Calculated properties

Compound & Space group & System & Functional & Remark & Result \\
\hline
α-Al2O3 & R-3c & Zr on Al's site next to interstitial H, charge +1, spin 1/2, about C1 symmetry, nucleus: O with 4 Al at 1.88 to 1.99 Å and 1 H at 2.15 Å, 2.15 Å from the atom with the most spin & r²SCAN on HSE06 geometries & this charge is never the stable one; in a test radical the isotropic part was over 25% off the all-electron value & isotropic part of the ¹⁷O hyperfine tensor -18.3 MHz; anisotropic part b of the ¹⁷O hyperfine interaction (A∥ = a$_{iso}$ + 2b) -6.16 MHz \\
silicon (100) surface in the 2×1 reconstruction with one hydrogen atom at each end of every dimer & - & etch step (*Si)2(*SiH)CF + HF(g) → (*Si)2CHF + *SiHF (HF breaking the C-Si dimer bond; C in place of the reacting Si atom), 1.18 nm² cell & r²SCAN+rVV10 & not checked against measurements & reactant adsorption energy (negative if bound) -0.41 eV \\
β-silicon nitride & - & Si-site Mg paired with Si-site Ti, charge -1, spin 1/2, about C1 symmetry, nucleus: Si with 4 N at 1.73 to 1.74 Å, 3.33 Å from the atom with the most spin & r²SCAN on HSE06 geometries & the isotropic part lacks core polarization & isotropic hyperfine interaction with the ²⁹Si nucleus 4.19 MHz; ²⁹Si dipolar hyperfine coupling T (A∥ = a$_{iso}$ + 2T) -0.58 MHz \\
a-In-Ga-O (cation ratio In:Ga = 2:1) & - & O atom (bonded to 4 In at 2.14 to 2.25 Å), defect-free, quenched sample 6 & r²SCAN with semicore states & such values missed their lab check; a learned potential made the glass; the sign means little, as η is near 1 & ¹⁷O quadrupolar coupling constant C_Q 1.87 MHz \\
TiO$_2$ (titanium dioxide) & I4$_1$/amd & anatase structure, in tension along [001], other stresses relaxed & HSE06 on r²SCAN geometries & the same calculation in r2SCAN missed its lab check; in r2SCAN an instability sets in before the peak & ideal tensile strength (ITS) estimate at the critical strain from r2SCAN 18.0 GPa \\
gas-phase reaction [ZnH(OMe)]2 → 2 ZnH(OMe) & - & - & a collision-limit estimate on ωB97M-V//PBE0-D3(BJ) & not checked against measurements & upper bound on log10(k∞/s⁻¹) at 200 °C -0.1; upper bound on log10(k∞/s⁻¹) at 300 °C 3.1; upper bound on log10(k∞/s⁻¹) at 400 °C 5.3 \\
substitutionally W-doped MgZnO$_2$ (Pmc21, 6.25% of Mg sites, 1.3×10²¹ cm⁻³) & - & ordered alloy, periodic array of neutral dopants, at the undoped r2SCAN lattice, site symmetry m, no spin-orbit coupling & LAK on r²SCAN geometries & not checked against measurements; another form is close in energy, and other methods may prefer it & calculated band center of the lowest spin-majority impurity band in the band gap, measured from the valence band maximum 2.28 eV; calculated lower edge of the lowest majority-spin in-gap impurity band relative to the VBM 2.01 eV; calculated top of the lowest majority-spin impurity band in the gap above the valence band edge 2.35 eV; occupation of the lowest majority-spin impurity-derived band between the VBM and CBM 100 %; W weight of the lowest majority-spin impurity band in the band gap 55 %; percentage of the lowest majority-spin in-gap impurity band on the neighbors of W 18 % \\
a-Ga-Zn-O (cation ratio Ga:Zn = 1:5) & - & Zn atom (bonded to 4 O; 3.01 Å from the defect) at an O vacancy (charge +2; the missing O was bonded to 1 Ga and 3 Zn; nearest metals Zn at 2.0 Å, Zn at 2.4 Å, Zn at 2.6 Å, Ga at 2.6 Å and Zn at 3.0 Å) & LAK on r²SCAN geometries & such values missed their lab check; a learned potential made the glass & zinc-67 quadrupolar coupling C_Q -24.4 MHz \\
gas-phase ion-pair formation e⁻ + W(NtBu)(NMe2)2 → W(NtBu)(NMe2)⁻ + NMe2⁺ (rearranged) + e⁻ & - & - & PBE0-D3(BJ)//ωB97X-D3(BJ) & not checked against measurements; a ground state's spin is unsure & thermodynamic energy threshold E$_{thr}$ at 0 K 8.86 eV \\
bcc Mo Σ3 (111)[1$\bar{1}$0] symmetric tilt grain boundary containing Re solute & - & substituting for Mo 2.9 Å from the boundary plane, one solute atom per 0.69 nm² & r2SCAN meta-GGA & this method missed its lab check & ΔE$_{seg}$ (bulk Mo substitutional reference, negative = exothermic segregation) -0.13 eV \\
Sr/Hf co-substituted wurtzite GaN with cation-site fractions of 8.33% Sr and 8.33% Hf & - & stress-free, one quasi-random Ga40Sr4Hf4N48 cell & r²SCAN+rVV10 & this method missed its lab check & ε$_∞$,⊥ 5.77; extraordinary component of the high-frequency dielectric tensor, E ∥ c 5.95 \\
α-cristobalite SiO2(101) with 4.9 NH2 per nm² & - & N atom (in C6H18N3Zr; bonded to 2 C and Zr; one of 3 alike) of the adsorbed product of the step N-H* + Zr(NMe2)4 → N-Zr(NMe2)3* + HNMe2, coverage 0.61 per nm² & HSE06 ΔSCF on r²SCAN+rVV10 geometries & not checked against measurements; one of several forms of this termination; the surface is metastable, as it has a lower form; the product may have lower forms & ΔE$_b$(N 1s) vs. gas-phase Zr[N(CH3)2]4 (N bonded to 2 C and Zr) -0.98 eV \\